Computed values

An O atom (neighbours Ga at 1.87 Å (which has 4 O), Ga at 1.99 Å (4 O), Zn at 2.06 Å (4 O), Zn at 2.12 Å (4 O); 2.55 Å from the defect) at an O vacancy holding one H (charge +1; as H on metal; the missing O was bonded to 2 In, 1 Ga and 1 Zn; nearest metals In at 2.1 Å, Zn at 2.2 Å, In at 2.2 Å, Ga at 2.5 Å and Zn at 3.0 Å) in amorphous In-Ga-Zn-O (In:Ga:Zn = 2:1:1) was studied in HSE06 on r2SCAN geometries (remark: such values missed their lab check; a learned potential made the glass), where its quadrupole coupling C_Q of ¹⁷O equals -3.07 MHz and its field-gradient asymmetry η equals 0.57.

Within LAK on r2SCAN geometries, an O atom (bonded to 3 In and 1 Zn; to 2 In and 1 Zn without the defect; 3.90 Å from the defect) at an O vacancy holding two H (charge +2; as one H on metal and a hydroxyl; the missing O was bonded to 2 In and 2 Zn; nearest metals In at 2.2 Å, In at 2.6 Å, Zn at 2.7 Å, Zn at 3.0 Å and In at 3.8 Å) in amorphous In-Ga-Zn-O (In:Ga:Zn = 2:1:2) (remark: such values missed their lab check; a learned potential made the glass; the structure isn't a minimum in HSE06) is found to have a quadrupole coupling C_Q of ¹⁷O of 5.48 MHz.

An O atom (bonded to 1 In and 2 Ga; 2.29 Å from the defect) at interstitial H (charge +1; as a hydroxyl; nearest metals Ga at 2.3 Å, In at 2.5 Å, Ga at 2.5 Å, Zn at 2.6 Å and Ga at 2.7 Å) in melt-quenched amorphous InGaZnO4 (quench rate 270 K/ps) was studied in LAK on r2SCAN geometries (remark: such values missed their lab check; a learned potential made the glass), where its quadrupole coupling C_Q of ¹⁷O equals 5.43 MHz.

Within HSE06 on r2SCAN geometries, an O atom (bonded to 3 Ga; 2.66 Å from the defect) at an O vacancy (charge +2; the missing O was bonded to 3 Ga; nearest metals Ga at 1.8 Å, Ga at 2.2 Å, Ga at 2.4 Å, Ga at 2.4 Å and Ga at 3.2 Å) in amorphous-phase Ga2O3 (remark: such values missed their lab check; a learned potential made the glass; includes a lasting rearrangement of the glass) is found to have a quadrupole coupling C_Q of ¹⁷O of 6.04 MHz.

An O atom (bonded to 3 In and 1 Ga at 1.98 to 2.45 Å) in amorphous In-Ga-Zn-O (In:Ga:Zn = 3:1:1) (no defects, quench #2) was studied in LAK on r2SCAN geometries (remark: such values missed their lab check; a learned potential made the glass), where its quadrupole coupling C_Q of ¹⁷O equals -1.31 MHz.

Within r2SCAN, an O atom (bonded to 1 In and 2 Ga; to 2 In and 2 Ga without the defect; 3.95 Å from the defect) at interstitial H (charge +1; as a hydroxyl; nearest metals Ga at 2.3 Å, Ga at 2.3 Å, Ga at 2.5 Å, Ga at 2.9 Å and In at 3.2 Å) in a-In-Ga-O (cation ratio In:Ga = 1:1) (remark: such values missed their lab check; a learned potential made the glass) is found to have a quadrupole coupling C_Q of ¹⁷O of -3.57 MHz and a field-gradient asymmetry η of 0.63.

An O atom (bonded to 2 Ga; 2.95 Å from the defect) at interstitial H (charge -1; as H on metal; nearest metals Ga at 1.5 Å, Zn at 2.6 Å, Ga at 3.0 Å, Ga at 3.0 Å and Ga at 3.1 Å) in amorphous In-Ga-Zn-O (In:Ga:Zn = 1:3:2) was studied in HSE06 on r2SCAN geometries (remark: such values missed their lab check; a learned potential made the glass; usually not the lowest form at this charge; the sign means little, as η is near 1), where its quadrupole coupling C_Q of ¹⁷O equals -5.52 MHz.

An O atom (bonded to 1 In and 2 Ga at 1.84 to 2.17 Å) in amorphous In-Ga-Zn-O (In:Ga:Zn = 2:2:1) (no defects, quench #7) was studied in r2SCAN (remark: such values missed their lab check; a learned potential made the glass), where its quadrupole coupling C_Q of ¹⁷O equals 5.34 MHz and its field-gradient asymmetry η equals 0.03.

An O atom (bonded to 4 In; 3.89 Å from the defect) at interstitial H (charge +1; as a hydroxyl; nearest metals In at 2.5 Å, In at 2.5 Å, In at 2.7 Å, In at 2.8 Å and In at 2.9 Å) in amorphous-phase In2O3 was studied in HSE06 on r2SCAN geometries (remark: such values missed their lab check; a learned potential made the glass), where its quadrupole coupling C_Q of ¹⁷O equals -1.63 MHz.

An O atom (bonded to 2 In and 1 Ga at 1.83 to 2.17 Å) in amorphous In-Ga-Zn-O (In:Ga:Zn = 4:2:3) (no defects, quench #1) was studied in r2SCAN (remark: such values missed their lab check; a learned potential made the glass), where its quadrupole coupling C_Q of ¹⁷O equals 4.57 MHz and its field-gradient asymmetry η equals 0.47.

An O atom (bonded to 4 In; 3.47 Å from the defect) at an O vacancy (charge 0; the missing O was bonded to 3 In; nearest metals In at 1.8 Å, In at 1.9 Å, In at 2.7 Å, Zn at 3.0 Å and Zn at 3.3 Å) in a-In-Zn-O (cation ratio In:Zn = 1:1) was studied in r2SCAN (remark: such values missed their lab check; a learned potential made the glass), where its quadrupole coupling C_Q of ¹⁷O equals -2.01 MHz and its field-gradient asymmetry η equals 0.62.